Computed values

Q: What does HSE06 on r²SCAN geometries give for an In atom (bonded to 5 O and 1 H; to 6 O without the defect; 2.11 Å from the defect) at an O vacancy holding one H (charge +1; as H on metal; the missing O was bonded to 3 In and 1 Ga; nearest metals Ga at 1.9 Å, In at 2.2 Å, In at 2.4 Å, In at 2.6 Å and Ga at 3.6 Å) in non-crystalline InGaZnO4 (remark: such values missed their lab check, which had only other elements; a learned potential made the glass)?
A: The QCC C_Q for In-115 is 194 MHz.